According to PET-OMAD-S (machine-learned potential), In3Ga2BN6 (space group P3m1) (remark: without LO-TO splitting) has a highest Γ-point phonon frequency of 1162 cm⁻¹. According to PBEsol+DMFT, LiRuO3 (space group R-3) has a calculated energy band gap of 0.00 eV. According to DFT-LDA, Ga6Se3S2 (space group R-3m) has a DOS within ~0.4 eV of E_F of 0.202 states/eV per atom. According to vdW-DF2, CoAsO4 (space group P2/m) has an orientationally averaged effective hole mass (harmonic average) of 3.133 m₀. According to DFT (PBEsol), P2S2Te (space group I4/mmm) has a formation energy per atom of 0.31 eV atom⁻¹. At the DFT (PBEsol) level, Fe9Al2Zn (space group P-3m1) shows a bulk modulus B_0 of 170 GPa. At the MACE-MPA-0 (machine-learned potential) level, Mn2FeCo4Ni5 (space group Pmm2) (+1.5% biaxial strain parallel to (001)) shows an average volume per atom of 11.5 Å³ per atom. At the MACE-MPA-0 (machine-learned potential) level, Ni3Si (trinickel silicide) (space group Fm-3m) (at the lattice parameters of Fe3Si) shows an elastic constant C11 of 146.4 GPa, an elastic constant C12 of 178.8 GPa and an elastic constant C44 of 93.37 GPa. According to BLYP, Ti2RuNiP2 (space group I-42d) has a calculated energy band gap of 0.54 eV. According to DFT (r2SCAN), VCd12 (space group Im-3) has a magnetic moment per atom of 0.24 μB per atom. At the RPA@r2SCAN level, Li2SrSe2 (space group P-3m1) (remark: doubtful: it includes the strain energy of another functional's geometry) shows a formation energy per atom of -1.81 eV atom⁻¹. At the MACE-MPA-0 (machine-learned potential) level, In6S7 (hexaindium heptasulfide) (space group P21/m) (-1.5% biaxial strain parallel to (001)) shows a strain energy of 2.587 meV atom⁻¹ and a mean biaxial stress (tension positive) of -1.167 GPa. At the DFT (PBEsol) level, ZrMoWO8 (space group Cm) (-0.75% uniaxial strain along [010]) shows a maximum distance from O to its first-shell neighbors of 1.817 Å and a strain averaged over the two transverse directions of 0.505 %. At the DFT-LDA level, Pb3CdS4 (space group Amm2) (remark: doubtful: it includes the strain energy of another functional's geometry) shows a formation energy per atom of -0.52 eV atom⁻¹. Experimentally, Nb0.5Mo0.5 (alloy, bcc, Im-3m) has a Debye temperature of 380 K (calorimetric). At the DFT (r2SCAN) level, NbMo (space group Pm-3m) shows an elastic constant C44 of 56.17 GPa, a Poisson's ratio (Voigt–Reuss–Hill average) of 0.344, a longitudinal sound velocity v_l (polycrystalline) of 5.914 km s⁻¹, a transverse sound velocity v_t of the polycrystalline aggregate of 2.885 km s⁻¹ and a θ_D from elastic constants of 377.7 K. At the rVV10 level, C16H16N2Te4 (space group P-1) (remark: doubtful: the gap is so narrow that the bands may be inverted) shows a m_e* of 0.79 m₀.